{"formula": "C₁₈H₁₂N₂S₂", "sg": "C2, No. 5", "xc": "PBEsol+D3", "m_h* (harmonic average over directions) [m0]": 2.560}
{"formula": "V₂GeO₆", "sg": "C2/m, No. 12", "case": "spins ferromagnetic", "xc": "GGA-PBEsol", "remark": "doubtful: the average over energy may be far from the value at the Fermi level itself, and can even change the other way", "density of states N(E) averaged over approximately E_F ± 0.4 eV [states/eV per atom]": 0.540}